Simulation summary

calcium gallium arsenide Ca3Ga2As4 in Pnnm, #58, (110) surface plane, terminated by As over Ga, Ca and As / r2SCAN / outer atoms move out from slab middle (As) -0.07 Å
4H-SiC, diffusion of interstitial Fe, charge state +2 / CCSD(T) embedded in RPA+ (remark: At the highest saddle the closed shell isn't the lowest electronic state; If the spin changes on the way, to 4 unpaired electrons, the barrier in r2SCAN could be as low as 2.48 eV; If the spin changes on the way, to 4 unpaired electrons, the barrier in HSE06 could be as low as 2.27 eV; If the spin changes on the way, to 2 unpaired electrons, the barrier in r2SCAN in the smaller cell could be as low as 2.63 eV; this method missed its lab check) / migration barrier (within the (0 0 1) plane) 3.35 eV